First-principles data

- bare Rh(111), intact adsorbed iPrOH, coverage 1.01 per nm²: r2SCAN on r2SCAN+rVV10 geometries work function with the adsorbate 4.18 eV
- Ir(111), with a quarter layer of O in fcc hollows (2×2), reacted CH2 (split into CH (on Ir and O) and H (on Ir)), coverage 0.98 per nm²: r2SCAN on r2SCAN+rVV10 geometries (remark: other products may be lower) work function with the adsorbate 5.52 eV
- pristine Cu(100), reacted MoO2Cl2 (split into ClMoO2 (on Cu) and Cl (on Cu)), surface coverage 0.99 nm⁻²: r2SCAN on r2SCAN+rVV10 geometries (remark: other products may be lower) work function with the adsorbate 4.97 eV
- pristine CoSi2(111) terminated by a complete Si–Co–Si triple layer, intact adsorbed N2H4, surface coverage 0.91 nm⁻²: r2SCAN on r2SCAN+rVV10 geometries work function with the adsorbate 4.63 eV
- clean (110) surface of NiAl, adsorbed atomic F, surface coverage 1.08 nm⁻²: r2SCAN on r2SCAN+rVV10 geometries work function with the adsorbate 5.33 eV
- bare Mo(110), intact adsorbed H2S, coverage 0.89 per nm²: r2SCAN on r2SCAN+rVV10 geometries (remark: at best metastable, as a reacted form is lower) work function with the adsorbate 4.04 eV
- pristine Ru(0001), intact adsorbed tricarbonyl(1,3-cyclohexadiene)ruthenium, surface coverage 0.99 nm⁻²: r2SCAN on r2SCAN+rVV10 geometries (remark: at best metastable, as a reacted form is lower) work function with the adsorbate 4.17 eV
- clean NiSi(010) (Pnma setting, b the shortest axis), adsorbed atomic F, surface coverage 0.89 nm⁻²: r2SCAN on r2SCAN+rVV10 geometries (remark: the thin slab distorts; the surface is metastable, as it has a lower form) work function with the adsorbate 4.93 eV
- clean (110) surface of RuAl, intact adsorbed SiBr4, surface coverage 1.00 nm⁻²: r2SCAN on r2SCAN+rVV10 geometries (remark: at best metastable, as a reacted form is lower) work function with the adsorbate 4.06 eV
- pristine W(110), reacted HBr (split into Br (on W) and H (on W)), surface coverage 0.88 nm⁻²: r2SCAN on r2SCAN+rVV10 geometries (remark: other products may be lower) work function with the adsorbate 4.69 eV
- clean (001) face of TiSi2 in the C54 structure, reacted XeF2 (split into Xe (on Ti) and 2 × F (on Ti)), surface coverage 0.64 nm⁻²: r2SCAN on r2SCAN+rVV10 geometries (remark: the thin slab distorts; the surface is metastable, as it has a lower form; other products may be lower) work function with the adsorbate 4.34 eV
- pristine Co(0001), reacted ClF3 (split into Cl (on Co) and 3 × F (on Co)), surface coverage 1.19 nm⁻²: r2SCAN on r2SCAN+rVV10 geometries (remark: other products may be lower) work function with the adsorbate 5.46 eV